Relaxed structures from a DFT study of a Si vacancy near the interface of HfO2/SiO2 on Si(110)

They can include metastable forms and reference structures, such as a clean host or a free molecule. Learned potentials proposed many of the starting structures, and made any amorphous part.

A periodic cell (H4Hf34O130Si121, charge +1, net moment 1 μB), relaxed in r2SCAN:
289
Lattice="10.8885 0 0 0 11.549 0 -0.6497 0.8591 35.8661" pbc="T T T"
Si 2.399 5.825 0.193
Si 6.619 7.795 0.247
Si 2.604 9.65 0.175
Si 2.651 2.324 0.309
Si 1.165 7.807 0.326
Si 7.792 9.847 0.301
Si 8.072 5.907 0.357
Si 6.538 0.277 0.54
Si 7.001 3.799 0.476
Si 1.055 3.982 0.536
Si 8.348 1.772 0.8
Si 3.907 5.917 2.088
Si 5.346 3.996 2.226
Si 5.217 7.89 2.17
Si 9.186 9.687 2.213
Si 3.798 9.829 2.207
Si 3.856 2.139 2.32
Si 9.33 5.908 2.334
Si 10.695 7.861 2.276
Si 5.146 0.195 2.369
Si 10.685 3.957 2.485
Si 9.748 1.797 2.718
Si 0.824 0.467 3.994
Si 2.287 9.987 4.041
Si 2.559 6.042 4.108
Si 6.538 7.895 4.139
Si 6.587 0.189 4.233
Si 2.447 2.196 4.209
Si 6.638 4.032 4.193
Si 7.937 5.99 4.213
Si 1.135 7.947 4.188
Si 7.931 9.804 4.188
Si 8.002 2.083 4.29
Si 1.185 4.161 4.321
Si 5.144 7.97 6.035
Si 3.75 9.916 6.005
Si 5.198 0.222 6.121
Si 10.625 0.251 6.077
Si 3.845 2.145 6.111
Si 5.227 4.062 6.089
Si 3.869 6.005 6.078
Si 9.289 6.013 6.138
Si 10.671 7.922 6.126
Si 9.293 9.843 6.117
Si 10.659 4.095 6.217
Si 9.28 2.166 6.252
Si 1.152 0.228 7.956
Si 2.504 2.159 8.044
Si 6.547 4.087 8.044
Si 7.886 6.033 8.018
Si 1.163 7.93 8.036
Si 6.5 7.955 7.979
Si 7.902 9.847 8.038
Si 2.505 9.86 8.018
Si 6.547 0.232 8.053
Si 7.902 2.17 8.142
Si 1.145 4.083 8.133
Si 2.521 5.991 8.052
Si 10.624 11.764 9.816
Si 9.326 6.035 9.888
Si 5.179 7.923 9.932
Si 10.68 7.947 9.945
Si 3.822 2.168 10.003
Si 9.331 2.153 10.024
Si 5.233 4.063 9.993
Si 3.849 5.968 10.025
Si 9.281 9.848 9.95
Si 3.837 9.86 9.998
Si 5.197 11.783 9.975
Si 10.649 4.109 10.057
Si 1.054 11.763 11.71
Si 2.297 2.2 11.832
Si 6.789 4.049 11.794
Si 8.025 6.025 11.8
Si 6.64 7.908 11.762
Si 1.174 7.898 11.855
Si 2.452 9.874 11.942
Si 7.973 9.853 11.926
Si 6.602 11.798 11.857
Si 8.046 2.085 11.992
Si 2.481 5.975 11.982
Si 0.961 4.106 12.116
Si 5.302 4.122 13.517
Si 5.082 0.46 13.613
Si 3.76 2.366 13.591
Si 5.325 8.032 13.666
Si 4.032 9.943 13.729
Si -0.178 11.741 13.68
Si 4.007 6.034 13.801
Si 9.225 6.025 13.81
Si -0.129 7.811 13.774
Si 9.441 9.718 13.825
Si 9.178 1.924 14.114
Si 10.396 4.022 14.158
O 1.196 11.881 14.644
H 5.795 0.712 14.87
H 8.232 6.249 14.899
O 6.307 8.366 14.942
O 3.217 2.808 15.122
O 5.572 3.969 15.185
O 0.797 7.832 15.169
O 3.45 5.501 15.295
O 8.71 9.366 15.27
O 8.206 1.486 15.4
O 3.791 9.704 15.355
O 0.233 4.253 15.652
Si 4.05 4.052 15.84
Si 7.232 9.245 15.925
O 6.802 10.803 16.123
Si 1.221 11.562 16.219
O 0.389 10.182 16.37
Si 7.59 0.592 16.629
Si 0.877 8.649 16.555
Si 3.401 9.923 16.888
O 2.666 11.372 16.911
O 0.486 1.184 16.996
Si -0.122 4.525 17.197
O 2.366 8.7 17.196
O 7.165 8.487 17.337
O 4.013 3.934 17.432
O 9.414 5.412 17.364
O 6.517 1.434 17.531
O 8.772 11.659 17.635
O -0.104 8.048 17.663
O 1.08 5.276 17.99
O 10.427 3.196 18.051
O 4.494 9.93 18.085
Si 0.48 1.945 18.397
O 7.057 5.888 18.647
Si 8.647 5.764 18.721
O 1.941 2.319 19.011
Si 6.518 1.818 19.111
O 8.979 7.341 19.186
Hf 6.858 7.942 19.172
Si 10.474 8.026 19.227
O 7.315 3.18 19.347
Hf 3.647 3.729 19.352
Hf 9.126 11.157 19.492
O -0.103 1.023 19.637
Si 1.268 5.579 19.595
Si 4.219 9.496 19.644
O 4.782 7.924 19.667
O 5.009 2.07 19.755
O 2.855 5.605 19.844
O 7.711 9.641 19.861
O 7.268 0.631 19.974
O 0.606 7.023 19.97
O 10.377 9.464 19.967
O 9.006 4.994 20.103
O 2.724 9.8 20.132
O 0.597 4.406 20.478
O 5.031 4.775 20.511
Hf 7.01 4.555 20.742
O 5.219 10.158 20.729
O 6.708 6.721 21.02
Hf 1.624 1.466 21.069
O 3 2.964 21.145
Hf 4.503 6.642 21.405
O 9.039 11.304 21.542
Hf 6.918 10.762 21.585
O 3.193 12.034 21.786
Hf 10.118 4.666 21.93
Hf 4.609 2.107 21.962
O 3.108 7.971 22.032
O 0.733 11.203 22.002
O 6.41 3.064 22.078
O 9.566 7.448 22.096
Hf 2.505 10.002 22.142
Hf 10.004 9.436 22.226
O 8.1 5.031 22.551
O 7.792 9.203 22.563
O 5.693 12.024 22.639
O 9.465 2.87 22.687
O 1.033 2.165 22.831
O 3.422 5.578 22.796
Hf 7.752 7.13 22.815
O 0.54 5.555 23.007
O 0.961 8.787 22.952
O 5.62 7.395 23.11
Hf 10.154 0.877 23.243
Hf 1.804 6.987 23.456
O 3.796 2.89 23.72
Hf 7.607 2.922 23.766
O 3.826 10.035 23.754
O 8.271 0.99 23.948
O 9.78 10.47 23.903
O 6.025 4.694 24.457
Hf 4.054 4.828 24.516
Hf 4.902 8.501 24.61
Hf 5.021 11.69 24.579
Hf 1.937 2.291 24.727
O 6.333 10.132 24.656
O 6.093 1.891 24.848
O 8.363 6.787 24.777
O 3.352 7.124 24.848
O 0.226 1.127 25.021
O 3.179 0.787 25.262
O 2.118 4.274 25.262
O 0.695 6.821 25.378
Hf 8.322 10.559 25.452
O 8.011 3.536 25.662
Hf 7.191 5.46 26.019
O 5.901 7.095 26.01
Hf 9.825 7.387 26.143
O 9.814 9.288 26.096
O 8.908 12.054 26.531
O 3.944 5.404 26.642
O 4.53 9.241 26.59
O 5.294 11.806 26.65
Hf 6.537 2.335 26.784
Hf 1.793 5.677 26.779
O 1.641 2.056 26.882
O 7.411 9.836 27.122
Hf -0.065 12.069 27.074
O 4.485 2.55 27.251
O 8.623 6.152 27.345
Hf 3.296 0.808 27.406
O 6.3 4.273 27.43
Hf 4.483 7.344 27.45
O 1.782 10.846 27.356
O 0.187 4.669 27.571
O 2.471 7.539 27.575
Hf 5.733 10.212 27.908
O -0.101 7.422 28.013
Hf 1.157 9.042 28.223
Hf 4.449 4.206 28.414
O 6.95 1.551 28.543
O -0.362 1.747 28.534
O 2.506 4.583 28.473
O -0.399 10.497 28.572
Hf 1.096 3.06 28.676
Hf 9.819 5.662 28.966
O 4.952 6.086 29.034
O 5.294 8.54 28.956
O 4.329 11.458 29.034
O 2.678 1.859 29.281
O 8.346 4.545 29.698
O 8.202 11.275 29.858
Si 7.404 1.124 30.023
O 1.821 8.947 30.015
Si 9.673 10.636 29.965
O 0.268 4.281 30.166
O 4.752 3.311 30.314
O 9.448 9.154 30.464
Hf 4.159 1.18 30.58
Hf 5.377 7.269 30.632
O 8.419 2.159 30.727
O 9.747 6.681 30.671
O 6.078 0.907 30.923
O 7.262 7.625 30.912
O -0.259 11.435 31.04
Si 8.258 3.733 31.081
Si 8.827 7.878 31.21
O 4.015 8.44 31.452
Si 2.415 8.508 31.459
Si 0.129 3.898 31.744
Si 5.277 4.078 31.7
O 4.89 5.621 31.707
O 0.518 2.304 31.83
O 6.873 3.951 31.866
O 1.813 7.078 31.914
O 9.464 4.079 32.137
O 3.247 11.868 32.14
Si -0.166 0.914 32.245
O 1.893 9.6 32.546
O 1.189 4.671 32.682
O 4.562 3.113 32.82
O 8.906 8.24 32.789
O 9.353 1.035 33.069
Si 1.326 6.217 33.181
Si 2.394 10.987 33.157
O 0.916 11.847 33.463
O -0.161 6.607 33.645
Si 9.583 7.632 34.096
Si 4.594 3.089 34.447
O 2.295 6.44 34.481
O 2.93 10.729 34.667
Si 9.08 12.378 34.662
O 5.588 4.279 34.918
H 5.091 8.539 34.907
O 8.097 11.108 34.854
O 5.124 1.657 35.01
O 3.094 3.374 34.973
O 8.482 6.839 34.966
O -0.6 8.819 34.96
O 8.524 2.225 35.263
H -0.531 4.65 35.261
Si 0.435 12.084 35.255
O 1.03 1.967 35.665

A periodic cell (H4Hf34O130Si121), relaxed in r2SCAN:
289
Lattice="10.8885 0 0 0 11.549 0 -0.6497 0.8591 35.8661" pbc="T T T"
Si 2.355 5.798 0.184
Si 7.978 5.967 0.215
Si 6.618 7.906 0.164
Si 2.619 10.214 0.244
Si 2.576 1.695 0.327
Si 6.666 3.951 0.27
Si 1.162 8.055 0.299
Si 7.795 9.956 0.304
O 10.743 0.168 0.376
Si 1.113 3.688 0.444
Si 6.459 0.331 0.502
Si 7.992 2.068 0.585
Si 10.456 0.141 2.045
Si 3.862 5.925 2.067
Si 5.239 7.867 2.109
Si 5.276 4.028 2.198
Si 9.306 5.936 2.196
Si 10.656 7.91 2.229
Si 3.877 9.801 2.214
Si 3.882 2.103 2.262
Si 10.663 3.991 2.337
Si 9.159 9.758 2.254
Si 5.178 0.178 2.409
Si 9.296 2.122 2.473
Si 1.124 0.159 3.913
Si 2.467 2.106 4.13
Si 2.516 5.959 4.078
Si 7.959 5.951 4.137
Si 6.539 7.842 4.099
Si 2.486 9.788 4.114
Si 1.147 4.049 4.221
Si 6.574 4.047 4.172
Si 1.122 7.872 4.153
Si 7.899 9.756 4.214
Si 6.599 0.157 4.25
Si 7.894 2.108 4.307
Si 10.668 0.165 5.921
Si 5.197 7.864 6.035
Si 5.202 0.173 6.119
Si 3.841 2.096 6.059
Si 5.194 4.034 6.073
Si 3.832 5.953 6.06
Si 9.301 5.955 6.081
Si 10.684 7.863 6.101
Si 3.847 9.797 6.062
Si 9.308 9.781 6.095
Si 9.324 2.101 6.158
Si 10.675 4.039 6.154
Si 1.155 11.718 7.866
Si 2.508 2.103 7.998
Si 6.571 4.02 7.997
Si 2.517 5.943 8.039
Si 7.923 5.958 7.985
Si 1.165 7.879 8.022
Si 6.547 7.872 7.966
Si 2.519 9.802 8.01
Si 7.921 9.791 8.018
Si 6.569 11.731 8.033
Si 7.947 2.103 8.076
Si 1.151 4.027 8.088
Si 10.648 11.711 9.759
Si 9.35 5.973 9.861
Si 5.199 7.87 9.907
Si 10.688 7.896 9.931
Si 9.296 9.802 9.932
Si 3.832 2.115 9.963
Si 9.35 2.099 9.982
Si 5.256 4.003 9.954
Si 10.672 4.051 10.027
Si 3.868 5.913 9.997
Si 3.852 9.809 9.984
Si 5.214 11.734 9.953
Si 6.658 7.862 11.741
Si 1.071 11.717 11.67
Si 2.322 2.152 11.808
Si 6.8 3.999 11.768
Si 8.04 5.975 11.767
Si 1.19 7.849 11.84
Si 6.611 11.754 11.84
Si 2.467 9.826 11.928
Si 7.986 9.813 11.907
Si 8.062 2.038 11.957
Si 2.505 5.927 11.962
Si 0.983 4.057 12.091
Si 5.321 4.073 13.5
Si 5.096 0.413 13.6
Si 3.776 2.321 13.577
Si -0.166 11.71 13.647
Si 5.351 7.994 13.651
Si 4.045 9.895 13.714
Si 4.032 5.991 13.784
Si 9.238 5.987 13.779
Si -0.118 7.777 13.758
Si 9.453 9.686 13.805
Si 9.189 1.891 14.086
Si 10.409 3.986 14.136
O 1.202 11.871 14.618
H 5.81 0.651 14.858
H 8.242 6.205 14.869
O 6.33 8.35 14.927
O 3.234 2.768 15.111
O 5.591 3.923 15.171
O 0.795 7.809 15.163
O 3.474 5.46 15.28
O 8.729 9.346 15.259
O 3.812 9.649 15.343
O 8.222 1.46 15.381
O 0.227 4.227 15.642
Si 4.07 4.011 15.828
Si 7.251 9.225 15.918
O 6.828 10.784 16.134
Si 1.242 11.552 16.193
O 0.405 10.175 16.346
Si 0.879 8.638 16.541
Si 7.613 0.58 16.625
Si 3.413 9.894 16.87
O 2.693 11.35 16.868
O 0.53 1.174 16.991
Si -0.123 4.505 17.187
O 2.365 8.685 17.187
O 7.175 8.464 17.328
O 4.032 3.902 17.422
O 9.411 5.39 17.362
O 6.543 1.428 17.528
O 8.802 11.662 17.63
O -0.107 8.053 17.653
O 10.442 3.175 18.045
O 1.075 5.266 17.975
O 4.498 9.907 18.074
Si 0.51 1.935 18.394
Si 8.655 5.76 18.72
O 7.065 5.889 18.653
O 1.964 2.326 19.015
Si 6.537 1.823 19.108
O 8.991 7.337 19.181
Hf 6.871 7.946 19.175
Si 10.486 8.023 19.221
O 7.322 3.194 19.34
Hf 3.673 3.726 19.351
Hf 9.149 11.16 19.49
O -0.07 1.013 19.633
Si 1.276 5.567 19.58
Si 4.232 9.495 19.642
O 4.797 7.923 19.68
O 5.031 2.07 19.76
O 2.863 5.59 19.82
O 7.732 9.649 19.839
O 7.296 0.642 19.97
O 0.619 7.015 19.952
O 10.396 9.46 19.964
O 9.018 4.997 20.106
O 2.743 9.806 20.139
O 0.605 4.404 20.477
O 5.044 4.79 20.52
Hf 7.023 4.564 20.745
O 5.245 10.171 20.706
O 6.73 6.726 21.025
Hf 1.641 1.48 21.085
O 3.024 2.972 21.15
Hf 4.528 6.656 21.433
O 9.059 11.31 21.538
Hf 6.934 10.773 21.577
O 3.211 12.043 21.784
Hf 10.139 4.69 21.936
Hf 4.626 2.116 21.986
O 3.122 7.981 22.037
O 0.751 11.209 22.009
O 6.43 3.072 22.075
O 9.59 7.447 22.092
Hf 10.023 9.441 22.22
Hf 2.529 10.012 22.154
O 7.812 9.205 22.531
O 8.119 5.04 22.563
O 5.713 12.026 22.637
O 9.503 2.883 22.68
O 3.442 5.596 22.822
Hf 7.775 7.146 22.822
O 1.067 2.157 22.862
O 0.568 5.567 23.013
O 0.978 8.799 22.959
O 5.641 7.427 23.11
Hf 10.183 0.884 23.261
Hf 1.821 7.005 23.479
O 3.803 2.897 23.739
Hf 7.638 2.946 23.759
O 3.856 10.054 23.756
O 9.782 10.466 23.897
O 8.309 1.018 23.965
O 6.033 4.732 24.447
Hf 4.062 4.834 24.544
Hf 4.93 8.522 24.628
O 6.375 10.145 24.646
Hf 5.07 11.705 24.604
O 6.11 1.924 24.813
Hf 1.961 2.283 24.775
O 8.388 6.864 24.788
O 3.366 7.172 24.858
O 0.247 1.109 25.043
O 3.223 0.781 25.297
O 2.119 4.274 25.292
O 0.7 6.835 25.401
Hf 8.363 10.572 25.472
O 8.031 3.572 25.646
Hf 7.216 5.5 26.01
O 5.905 7.112 26.01
O 9.914 9.365 26.143
Hf 9.854 7.452 26.183
O 3.929 5.435 26.645
O 4.566 9.278 26.611
O 8.911 12.067 26.566
O 5.413 11.836 26.667
Hf 6.549 2.371 26.766
Hf 1.785 5.686 26.819
O 1.655 2.04 26.917
O 7.454 9.755 27.083
Hf -0.048 12.064 27.113
O 4.488 2.563 27.213
O 8.643 6.177 27.346
Hf 3.331 0.802 27.441
O 6.289 4.319 27.381
O 1.807 10.845 27.413
Hf 4.488 7.365 27.462
O 0.195 4.672 27.602
O 2.481 7.563 27.637
Hf 5.812 10.2 27.928
O -0.08 7.441 28.04
Hf 1.164 9.072 28.323
Hf 4.463 4.202 28.405
O -0.367 1.773 28.538
O 2.519 4.564 28.482
O 6.966 1.791 28.584
Hf 1.107 3.053 28.738
O -0.367 10.551 28.666
Hf 9.815 5.665 28.994
O 4.952 6.08 29.018
O 5.381 8.521 28.953
O 4.4 11.461 29.026
O 2.698 1.831 29.293
O 8.117 11.344 29.667
O 8.326 4.58 29.761
Si 7.41 1.212 30.012
Si 9.563 10.687 29.978
O 1.805 9.014 30.132
O 0.257 4.332 30.171
O 4.782 3.313 30.277
O 9.224 9.184 30.346
Hf 4.2 1.165 30.609
Hf 5.398 7.214 30.638
O 9.797 6.746 30.655
O 8.435 2.173 30.799
O 6.115 0.94 30.93
O 7.27 7.504 31.017
Si 8.242 3.752 31.142
Si 8.821 7.895 31.203
O 10.309 11.48 31.178
O 4.061 8.402 31.408
Si 2.469 8.508 31.538
O 0.478 2.316 31.71
Si 0.113 3.904 31.747
Si 5.244 4.046 31.696
O 4.852 5.586 31.707
O 6.839 3.93 31.92
O 1.84 7.067 31.925
O 3.466 11.727 32.133
O 9.457 4.13 32.166
Si -0.099 0.929 32.349
O 4.45 3.038 32.731
O 1.171 4.677 32.689
O 9.006 8.336 32.746
O 2.117 9.512 32.75
Si 1.327 6.22 33.19
Si 2.47 11.024 33.188
O 1.085 11.829 33.203
O 9.69 1.243 33.472
O -0.145 6.648 33.677
Si 9.598 7.695 34.081
Si 4.336 2.975 34.364
O 2.298 6.425 34.492
O 2.778 2.872 34.798
H 5.059 8.697 34.847
O 2.937 10.996 34.755
Si 9.072 1.118 34.944
O 5.065 1.645 34.939
O 5.011 4.367 34.88
O 8.438 6.886 34.864
O -0.634 8.885 34.965
O 8.168 11.308 34.951
O 8.244 2.505 35.118
H -0.49 4.494 35.166

A periodic cell (H4Hf34O130Si121, charge -4), relaxed in r2SCAN:
289
Lattice="10.8885 0 0 0 11.549 0 -0.6497 0.8591 35.8661" pbc="T T T"
Si 2.38 5.852 0.22
Si 8.038 5.991 0.311
Si 6.781 7.994 0.308
Si 2.593 9.848 0.328
Si 6.842 3.926 0.441
Si 1.173 7.919 0.374
Si 2.635 2.111 0.493
Si 8.015 10.037 0.498
Si 6.565 0.358 0.611
Si 1.118 3.904 0.562
Si 8.213 2.008 0.76
Si 1.35 0.19 0.941
Si 3.926 5.966 2.093
Si 5.325 7.888 2.183
Si 5.355 4.078 2.283
Si 9.351 5.971 2.278
Si 10.675 7.936 2.303
Si 3.914 9.767 2.258
Si 5.165 0.207 2.416
Si 3.941 2.202 2.402
Si 9.528 10.016 2.385
Si 10.654 4.022 2.454
Si 9.656 1.921 2.616
Si 0.711 0.261 3.375
Si 2.366 9.954 4.044
Si 2.365 2.036 4.131
Si 2.569 5.999 4.109
Si 6.617 7.883 4.149
Si 6.643 0.174 4.237
Si 7.984 2.121 4.243
Si 6.653 4.066 4.224
Si 8 5.984 4.202
Si 1.196 7.917 4.171
Si 7.997 9.788 4.154
Si 1.221 4.086 4.264
Si 10.691 0.197 5.781
Si 3.819 2.096 6.028
Si 5.205 7.926 6.025
Si 3.808 9.85 5.986
Si 5.215 0.191 6.098
Si 5.211 4.022 6.082
Si 3.894 5.978 6.069
Si 9.358 5.983 6.114
Si 10.717 7.907 6.099
Si 9.333 9.831 6.089
Si 9.343 2.107 6.151
Si 10.705 4.05 6.168
Si 1.153 11.732 7.779
Si 6.579 0.194 8.019
Si 2.528 2.098 7.99
Si 6.585 4.026 8.006
Si 2.545 5.952 8.032
Si 7.934 5.974 7.982
Si 1.195 7.897 8.016
Si 6.562 7.902 7.953
Si 2.537 9.83 7.974
Si 7.946 9.809 8.005
Si 7.963 2.115 8.06
Si 1.181 4.031 8.094
Si 10.675 11.712 9.708
Si 9.362 5.97 9.858
Si 5.217 7.872 9.887
Si 10.704 7.895 9.92
Si 9.316 9.809 9.92
Si 5.234 11.736 9.947
Si 3.846 2.112 9.957
Si 9.367 2.093 9.96
Si 5.27 4.002 9.962
Si 10.689 4.047 10.023
Si 3.891 5.916 9.991
Si 3.871 9.813 9.95
Si 1.091 11.704 11.629
Si 6.674 7.85 11.72
Si 2.342 2.14 11.806
Si 6.807 3.984 11.784
Si 8.053 5.958 11.764
Si 1.209 7.834 11.825
Si 6.623 11.748 11.842
Si 8.088 2.027 11.935
Si 2.527 5.915 11.949
Si 2.485 9.813 11.887
Si 7.999 9.805 11.893
Si 1 4.046 12.087
Si 5.33 4.053 13.525
Si 5.102 0.391 13.605
Si 3.783 2.304 13.59
Si 5.36 7.971 13.619
Si -0.133 11.667 13.609
Si -0.106 7.751 13.734
Si 4.05 9.87 13.671
Si 4.037 5.971 13.78
Si 9.258 5.958 13.77
Si 9.463 9.655 13.781
Si 9.241 1.86 14.038
Si 10.44 3.96 14.128
O 1.226 11.802 14.601
H 5.799 0.597 14.88
H 8.278 6.18 14.874
O 6.337 8.331 14.896
O 3.229 2.757 15.119
O 5.576 3.916 15.203
O 0.785 7.785 15.156
O 8.753 9.291 15.242
O 8.279 1.39 15.322
O 3.465 5.45 15.278
O 3.792 9.586 15.295
O 0.245 4.196 15.646
Si 4.049 4.003 15.858
Si 7.273 9.172 15.901
O 6.87 10.735 16.124
Si 1.264 11.508 16.178
O 0.411 10.143 16.367
Si 0.873 8.6 16.54
Si 7.688 0.527 16.58
Si 3.422 9.828 16.828
O 2.719 11.291 16.841
O 0.592 1.158 16.966
Si -0.099 4.455 17.198
O 2.369 8.628 17.16
O 7.183 8.381 17.292
O 6.651 1.428 17.447
O 3.981 3.899 17.446
O 9.428 5.325 17.378
O 8.877 11.598 17.576
O -0.098 8.004 17.657
O 10.462 3.117 18.041
O 1.094 5.211 17.994
O 4.517 9.819 18.017
Si 0.536 1.88 18.391
O 7.074 5.83 18.619
Si 8.658 5.689 18.732
Si 6.56 1.766 19.041
O 1.975 2.279 19.034
Hf 6.866 7.871 19.149
O 9.001 7.266 19.18
Si 10.494 7.953 19.228
O 7.365 3.112 19.369
Hf 3.746 3.579 19.411
Hf 9.163 11.092 19.455
O -0.051 0.938 19.602
O 5.036 1.989 19.554
Si 1.307 5.495 19.603
O 4.775 7.819 19.607
Si 4.221 9.394 19.581
O 7.775 9.565 19.749
O 7.307 0.549 19.87
O 2.881 5.523 19.874
O 0.629 6.945 19.954
O 10.415 9.392 19.968
O 9.01 4.936 20.122
O 2.733 9.721 20.062
O 0.604 4.343 20.493
O 5.069 4.749 20.496
O 5.258 10.039 20.632
Hf 7.011 4.462 20.777
O 6.722 6.666 21.005
Hf 1.677 1.437 21.08
O 3.081 2.871 21.214
Hf 4.476 6.582 21.389
Hf 6.928 10.7 21.498
O 9.05 11.257 21.5
O 3.204 11.922 21.689
Hf 10.128 4.644 21.944
O 3.076 7.935 21.97
O 0.728 11.164 22.006
O 6.401 3.025 22.116
O 9.576 7.384 22.092
Hf 2.501 9.961 22.087
Hf 9.993 9.397 22.209
Hf 4.576 1.996 22.356
O 7.812 9.144 22.483
O 8.11 4.985 22.58
O 5.839 11.902 22.586
O 9.506 2.824 22.674
O 3.39 5.6 22.809
Hf 7.741 7.096 22.792
O 1.092 2.086 22.887
O 0.949 8.763 22.932
O 0.544 5.525 23.03
O 5.607 7.41 23.082
Hf 10.205 0.839 23.263
Hf 1.8 6.986 23.454
O 3.785 9.987 23.732
Hf 7.622 2.858 23.757
O 3.668 3.083 23.887
O 9.762 10.432 23.884
O 8.321 0.971 24.004
O 5.945 4.795 24.472
Hf 4.879 11.664 24.521
Hf 3.986 4.95 24.608
Hf 4.968 8.525 24.616
O 6.365 10.073 24.613
O 6.014 1.913 24.723
Hf 1.924 2.334 24.808
O 8.328 6.816 24.774
O 3.333 7.164 24.84
O 0.193 1.118 25.066
O 3.1 0.79 25.375
O 2.013 4.351 25.37
O 0.654 6.859 25.392
Hf 8.289 10.589 25.424
O 7.923 3.547 25.648
Hf 7.145 5.477 26.008
O 5.857 7.126 26.038
Hf 9.784 7.425 26.144
O 9.789 9.323 26.108
O 4.513 9.3 26.605
O 8.861 12.059 26.567
Hf 6.373 2.365 26.712
O 3.847 5.493 26.723
O 5.303 11.896 26.662
Hf 1.695 5.728 26.863
O 1.566 2.078 26.961
O 7.383 9.837 27.09
Hf -0.127 12.094 27.115
O 4.354 2.617 27.232
O 8.574 6.19 27.347
O 6.182 4.328 27.38
O 1.725 10.866 27.439
Hf 3.246 0.829 27.46
Hf 4.442 7.408 27.483
O 0.109 4.681 27.622
O 2.436 7.627 27.64
Hf 5.734 10.255 27.904
O -0.114 7.421 28.009
Hf 1.094 9.085 28.304
O 6.853 1.824 28.538
Hf 4.381 4.243 28.451
O 2.436 4.595 28.537
O -0.446 1.779 28.57
O -0.487 10.513 28.609
Hf 1.024 3.069 28.764
Hf 9.748 5.71 28.994
O 5.339 8.566 28.972
O 4.893 6.12 29.061
O 4.316 11.486 29.052
O 2.616 1.859 29.339
O 8.039 11.406 29.634
O 8.244 4.657 29.768
Si 9.468 10.71 29.927
Si 7.319 1.268 29.968
O 1.709 9.007 30.118
O 0.179 4.397 30.174
O 4.675 3.351 30.35
O 9.067 9.247 30.381
Hf 4.11 1.185 30.635
O 9.723 6.822 30.64
O 8.351 2.24 30.73
Hf 5.325 7.264 30.671
O 6.042 0.991 30.912
Si 8.174 3.803 31.131
O 7.191 7.531 31.102
O 10.305 11.505 31.059
Si 8.745 7.94 31.246
O 3.973 8.461 31.413
Si 2.376 8.534 31.533
O 0.413 2.352 31.648
Si 0.054 3.942 31.74
O 4.791 5.633 31.747
Si 5.182 4.088 31.76
O 6.785 3.983 31.922
O 1.804 7.073 31.93
O 9.397 4.157 32.159
O 3.335 11.777 32.165
Si -0.203 0.961 32.256
O 1.134 4.681 32.683
O 1.961 9.561 32.698
O 8.988 8.362 32.784
O 4.468 3.101 32.855
O 9.443 1.263 33.221
Si 1.3 6.223 33.205
Si 2.317 11.057 33.205
O 0.932 11.88 33.194
O -0.185 6.639 33.643
Si 9.592 7.698 34.113
Si 4.447 3.019 34.501
O 2.274 6.438 34.493
Si 9.048 1.157 34.784
O 2.785 10.944 34.752
O 8.445 6.886 34.9
O 5.159 1.659 35.033
O 2.894 3.025 34.954
O 5.246 4.348 34.996
O -0.595 8.852 34.997
H 5.259 8.882 34.955
O 8.189 11.339 34.971
O 8.242 2.521 35.13
H -0.439 4.604 35.254
O -0.585 1.109 35.778
